Calculated properties

Calculations on an O atom (bonded to 2 Si at 1.60 to 1.62 Å with an angle of 123°; 5.4 Å from the defect's centre; 3.3 Å into the amorphous SiO2 from the other interface) at interstitial H (charge -1; 3.5 Å into the amorphous SiO2 from the interface) in a stack of SiO2/4H-SiC(11-20) system with nitrogen incorporation with r²SCAN ΔSCF on HSE06 geometries (remark: atoms' shifts narrowly missed their lab check; one small model of the interface) yield an O 1s core-level shift with respect to the mean binding energy in the interior of a-SiO2 without the defect of -0.71 eV.
Calculations on the reaction Cu(Me-amd)* → Cu* + Me-amd* on Al-terminated θ-CuAl2(001) (Me-amd: N,N'-dimethylacetamidinate) with harmonic transition-state theory on r²SCAN+rVV10//rev-vdW-DF2 (remark: the same calculation in rev-vdW-DF2 missed its lab check on barriers; the surface itself rearranges; the saddle has no imaginary mode on a rigid slab) yield a log10 k_b (s⁻¹ per site, unit coverages) at 300 °C of 6.4.
Calculations on the reaction Rh(EtCp)(CO)2* → Rh(cyclo[C(CHCH3)CHCHCHCH])(CO)2* + H* on Rh(111) precovered with 7.6 CO per nm² (simulation cell of 1.57 nm² in the surface plane) with RPBE//rev-vdW-DF2 yield an activation energy from the adsorbed reactant of 1.66 eV and a ΔE_TS relative to the clean surface (gas-phase reference for both) of 2.03 eV.
Calculations on the band of the antisymmetric Hf-O stretch of O bonded to three Hf and Si (mixed with the skeletal bend at Si bonded to three Cl and two O; one mode per cell) at the reacting site after the step O-H* + SiCl4 → O-SiCl3* + HCl on hydroxylated monoclinic HfO2(-111), with 2.3 terminal OH and 2.3 bridging OH per nm² (1.3 nm² cell) with DFT (PBEsol) (remark: not checked against measurements; the product may have lower forms; less sure, as it couples to atoms that were held; rough, from few k-points) yield an IR intensity per cell summed over both in-plane directions of 750 km/mol.
With RPBE on r²SCAN geometries, we obtain for Ir on the Al site in RuAl [Pm-3m] (remark: not checked against measurements) a dissolution energy of Ir with elemental bulk Ir and Al as reference states of 2.01 eV.
Calculations on the elementary step CH3N(CH3)CH2CH2* + * → N(CH3)2* + C2H4* on Al-terminated Ni2Al3(10-11) with harmonic transition-state theory on rev-vdW-DF2 (remark: this method missed its lab check on barriers) yield a log10 of the forward rate constant in s⁻¹ at 200 °C of 2.3, a log10 of the forward rate constant in s⁻¹ at 300 °C of 4.5, a log10 of the forward rate constant in s⁻¹ at 400 °C of 6.0 and a log10 k_b (s⁻¹ per site, unit coverages) at 300 °C of -4.5.
Calculations on an N atom (in C2H6N; bonded to 2 C, and to 2 Co of the surface) of the adsorbed product of the step Ti(NMe2)4 → Ti(NMe2)3* + NMe2* on clean Co(0001) surface (coverage = 1.19/nm2) with r²SCAN ΔSCF on r²SCAN+rVV10 geometries (remark: not checked against measurements; the product may have lower forms) yield a N 1s binding energy shift with respect to N bound to 2 C and one Ti in gas-phase TDMAT (work function of the adsorbate-free surface added) of 0.15 eV, an initial-state part of the N 1s shift (relative to N bonded to 2 C and Ti in gaseous Ti(NMe2)4, after adding the adsorbate-free surface's work function) of 2.49 eV and a final-state (screening) part of the N 1s shift (relative to N bonded to 2 C and Ti in gaseous Ti(NMe2)4, after adding the adsorbate-free surface's work function) of -2.34 eV.
Calculations on solid-state MnSn(CO)5Cl3 (P21/c molecular crystal with 8 formula units in the primitive unit cell) with rev-vdW-DF2 (remark: this method missed its lab check on differences between like compounds) yield a ΔZPE of sublimation of -2.9 kJ/mol.
With r²SCAN on HSE06 geometries, we obtain for Mg on Ti's site next to a vacancy of O in rutile TiO2 [P42/mnm] (charge +1, spin 1/2, about C1 symmetry) (remark: this charge is never the stable one) a net spin magnetization summed over all Mg sites of -0.01 electrons, a net spin magnetization summed over all O sites of 1.07 electrons and a net spin magnetization summed over all Ti sites of -0.07 electrons.
Calculations on Sn silicate Sn-O scission by H2O2(aq) (cluster model SnF3-OSi(OH)3, no O-O scission) (with 3 extra explicit water molecules and 1 M etchant, route where the new group first attaches to the metal) with ωB97M-V/SMD//B3LYP-D4 (remark: this method missed its lab check; the change with temperature is unreliable; the metal has fewer neighbors than in many solids, so may react far more easily than its film; the metal may hold too few waters; ωB97M-V's barriers on metals are below measured ones; forms with a further bridge, which can be much lower, were left out) yield a Gibbs free energy of activation ΔG‡ at 80 °C for the greatest climb from the reactants or any previously reached minimum of 60.1 kJ/mol and a log10 of the Eyring rate constant per bond (s⁻¹) at 80 °C and 1 M etchant of 4.0.
With PW6B95-D3(BJ)//ωB97X-D3(BJ), we obtain for the gas-phase protolysis Hf(N(CH3)2)4 + CH3CH(CH3)OH → Hf(CH3CH(CH3)O)(N(CH3)2)3 + HN(CH3)2 (remark: the same calculation in ωB97M-V missed its lab check on transition metals' reaction enthalpies) a ΔH_r(T = 298 K) of -75.6 kJ/mol.
Calculations on a missing B atom neighboring O on the N site in h-BN [P63/mmc] (at the measured lattice, charge 0, spin 1, about C2v symmetry, nucleus: O with 2 B at 1.38 Å, part of the defect, 2.76 Å from the atom with the most spin) with HSE06 hybrid DFT yield an isotropic part of the ¹⁷O hyperfine tensor of -18.6 MHz, an anisotropic part b of the ¹⁷O hyperfine interaction (A∥ = a_iso + 2b) of -3.34 MHz, a ¹⁷O quadrupole coupling constant of -5.18 MHz, an asymmetry parameter η of 0.61, a Voronoi spin population of the atom of 0.041 electrons and a PAW-sphere s spin population of the atom of 0.004 electrons.
Calculations on wurtzite GaN alloyed with Be and Ti at 16.7% and 16.7% of the cation sites, respectively (zero stress, single Ga32Be8Ti8N48 SQS, homogeneous polarization switching via the nonpolar h-BN-like phase) with HSE06 on r²SCAN+rVV10 geometries yield a theoretical energy band gap (at the transition state) of 1.87 eV.
With RPBE, we obtain for Fe adatom at a close-packed Au(100) step (remark: the same calculation in r2SCAN+rVV10 missed its lab check on metal adatoms) an E_ad at the lower side of the step edge (isolated-atom reference, negative = stable) of -3.065 eV.
With r²SCAN+rVV10, we obtain for a free-standing α-Ga2O3(11-20) slab (corundum, R-3c) with 4 cation layers (indices in the a, b, c = 5.0, 5.0, 13.4 Å setting, adsorbate-free) (remark: not checked against measurements) a ⟨q_Bader⟩ of cations in cation layer 1 (surface layer = 1, average of both faces) of 1.91 e and a ⟨q_Bader⟩ of cations in cation layer 2 (surface layer = 1, average of both faces) of 1.96 e.
Calculations on NiSi2 [Fm-3m] (fluorite phase, (001)[110] shear deformation with the remaining strain components free to relax) with DFT (PBEsol) (remark: the same calculation in r2SCAN missed its lab check; in r2SCAN an instability sets in before the peak) yield a τ_ideal (true shear stress, first peak) of 17.4 GPa.
With rev-vdW-DF2//r²SCAN+rVV10, we obtain for the ligand transfer F* + Si(CH3)4 → CH3* + SiF(CH3)3, which hands CH3 to a top Al atom (originally bonded to 5 F) on (11-20)-oriented α-AlF3 (lateral cell area of 1.39 nm²) (remark: not checked against measurements) a ΔE of the deepest bound state found vs. the separated reactants of -1.12 eV and an E(separated products) − E(most strongly bound state found) of 1.29 eV.
Calculations on a missing C atom neighboring B on the C site in 3C-SiC [F-43m] (3C host, defect with charge +1 and Cs point-group symmetry) with r2SCAN meta-GGA yield a ⟨d(B–Si)⟩ over 3 Si neighbors of the defect B of 1.899 angstrom and a net spin magnetic moment of 0 Bohr magnetons.
With r²SCAN on r²SCAN+rVV10 geometries, we obtain for a C atom (in C6H14N; bonded to 3 H and C; C-C 1.54 Å; one of 2 alike) of the adsorbed product of the step SiH3(NiPr2) → SiH3* + NiPr2* on AlN(10-10) (clean surface) (coverage = 1.08/nm2) (remark: the product may have lower forms) a ground-state QTAIM charge of C of 0.05 e, a Bader atomic charge q(C) in the core-hole final state, hole charge counted of -1.07 e, a number of electrons gained by the adsorbate on core-hole formation from Bader analysis, which overestimates the charge transfer of 0.17 and a full span of initial-state C 1s XPS shifts within the set of like atoms (highest − lowest) of 0.15 eV.
Calculations on the reaction Al* + 3 F* + CH3CN(g) → Al vacancy + AlF3(CH3CN)(g) at a top Al atom (originally bonded to 3 F and 3 O) on fluorinated α-Al2O3(0001), θ(F) = 10.2 nm⁻² (with surface reconstruction, 1.37 nm² surface cell) with HSE06-D3(BJ)//r²SCAN+rVV10 (remark: not checked against measurements; the surface has many rebuilt forms, and lower ones may exist) yield a ΔE_rxn per atom removed (overall reaction) of 3.13 eV.
With r²SCAN+rVV10//rev-vdW-DF2, we obtain for AlH(CH3) on the Al/Sc-terminated (111) surface of Al3Sc at an initial Br coverage of 8.6 atoms nm⁻² (simulation cell of 1.16 nm² in the surface plane) (remark: the same calculation in rev-vdW-DF2 missed its lab check on clean surfaces; an adsorbed state may be short-lived) a formation energy referenced to solid aluminum and CH4 gas of 0.50 eV and a coverage-induced change in adsorption energy from the clean surface (positive if weaker) of 0.80 eV.
With PBEsol on r²SCAN geometries, we obtain for P at an Ru site in a-Ru50Zr50 (site average) (remark: not checked against measurements; a learned potential made the glass) a substitution energy relative to bulk P and bulk Ru of -1.65 eV.
Calculations on the reaction O-Fe(C5H5)* + O3 → O-Fe(C5H5O3)* (oxidant's insertion; following O-H* + FeCp2 → O-Fe(C5H5)* + CpH; the grafted Fe is bonded to one O and one OH of the surface) on α-cristobalite SiO2(101) with 4.9 single silanols per nm² (1.63 nm² cell) with transition-state theory on RPBE//r²SCAN+rVV10 (remark: not checked against measurements; a barrierless path may exist; one determinant describes ozone poorly) yield a log10(k/s⁻¹) from an intermediate at 300 °C of 8.0 and a log10(k/s⁻¹) from an intermediate at 400 °C of 8.6.
With r²SCAN+rVV10, we obtain for the band of the antisymmetric C-H stretch of CH3 bonded to C (6 modes per cell) at the reacting site before the step O-SiH2(NHtBu)* + H2O → O-SiH2(OH)* + tBuNH2 (earlier: SiH2(NHtBu)2 binds at O-H and loses NHtBu as tBuNH2) on amorphous InGaZnO4 with 6.9 OH per nm² (1.2 nm² cell) (remark: such values missed their lab check in r2SCAN+rVV10; one small patch, and a learned potential made the glass) a lowest harmonic frequency in the band of 3059 cm^-1, a harmonic vibrational frequency of the band's highest mode of 3104 cm^-1, a harmonic frequency (E ⊥ surface) of 3074 cm^-1 and a harmonic frequency for in-plane polarization of 3094 cm^-1.
With r²SCAN+rVV10 on rescaled r²SCAN geometries, we obtain for the bound Br–vacancy pair, with the vacancy on the Mo site, in Mo3Si [Pm-3n] (Br uptake from HBr with H2 evolution, at a site bordered by 6 Mo and 3 Si, counting the cost of creating the vacancy by moving one Mo to its elemental phase) (remark: not checked against measurements) a solution energy E_sol excluding zero-point energy of 5.40 eV and an energy of solution corrected for zero-point vibrations using r2SCAN frequencies of 5.41 eV.
Calculations on Si–O bond cleavage in Si(OSiH3)(OH)F-OSiH3 (a cluster model of SiO2) by H2F3⁻ in aqueous solution (3 additional explicit water molecules, 1 M etchant, associative mechanism) with ωB97M-V/C-PCM//B3LYP-D4 (remark: this method missed its lab check; the change with temperature is unreliable) yield a log10 of the Eyring rate constant per bond (s⁻¹) at 80 °C and 1 M etchant of 5.2.
Calculations on the reaction N2H4* + F* → NH2NH* + HF* on Ir(100) with harmonic transition-state theory on RPBE//rev-vdW-DF2 (remark: a lower minimum lies just before the saddle) yield a log₁₀(k_1/s⁻¹), forward step, per site with θ = 1 for each adsorbed reactant, T = 200 °C of 13.0, a log₁₀(k_1/s⁻¹), forward step, per site with θ = 1 for each adsorbed reactant, T = 300 °C of 13.1 and a log₁₀(k_1/s⁻¹), forward step, per site with θ = 1 for each adsorbed reactant, T = 400 °C of 13.1.
Calculations on an O atom (bonded to 1 In and 2 Ga; 3.46 Å from the defect) at an O vacancy with one H 2.1 Å away (charge -1; as H on metal; the missing O was bonded to 1 In and 2 Ga; the metals nearest to the vacant site are Ga at 1.4 Å, In at 1.7 Å, Ga at 2.5 Å, Ga at 3.4 Å and Ga at 3.4 Å) in amorphous ternary oxide containing indium and gallium in a mole ratio of 1 to 1 with LAK on r²SCAN geometries (remark: such values missed their lab check; a learned potential made the glass; the structure isn't a minimum in HSE06; metals trap two of the electrons, and in HSE06 such forms are almost never as stable as charge +1) yield a ¹⁷O QCC (C_Q) of 5.91 MHz.
With CCSD(T)//ωB97X-D3(BJ), we obtain for the gas-phase dissociative electron attachment e⁻ + AlMe2(NHtBu) → AlMe2 + NHtBu⁻ (remark: not checked against measurements) a 0 K thermochemical limit for the reaction of 3.63 eV.
With r²SCAN+rVV10 on r²SCAN geometries, we obtain for the recoil ejection of O from the surface of (10-10)-oriented ruthenium with 8.7 × 10¹⁴ oxygen atoms/cm² added to its bare surface (T = 0 K, cell area A = 0.92 nm², outward recoil ⊥ surface, outermost O bound to 3 substrate Ru atoms) (remark: the same calculation in r2SCAN missed its lab check on differences between elements' cohesive energies) an energy to remove a neutral O atom to infinity without relaxation of 5.51 eV.
With LAK on r²SCAN+rVV10 geometries, we obtain for HfS2 (P-3m1) with 1.04% of the S sites occupied by Br (3.1×10²⁰ cm⁻³) (bulk layered material, ordered neutral dopants, lattice constants fixed at pristine r2SCAN+rVV10 values, SOC neglected) (remark: the same calculation in HSE06 missed its lab check) a theoretical energy gap change due to doping, between the band edges of host character of -0.002 eV.
Calculations on diffusion of interstitial Pd in Ta [P42/mnm] with r2SCAN meta-GGA yield a net atomic charge of Pd from Bader analysis, lowest-energy state of -1.43 e, a m_Pd, lowest-energy state of 0 Bohr magnetons, a ground-state relaxation volume of 19.6 Å³ and a minimum Pd-Ta distance in the ground state of 2.41 angstrom.